DFT results

Compound, Space group, Method, Result
sodium tetrathiotantalate, No. 215, PET-MAD-S 1.6 (machine-learned potential), average volume per atom 40.7 Å³ per atom
RhIn2 intermetallic, No. 225, LAK, DOS near E_F (about ±0.2 eV) 0.519 states/eV per atom; Fermi velocity averaged over the Fermi surface 8.602 10⁵ m/s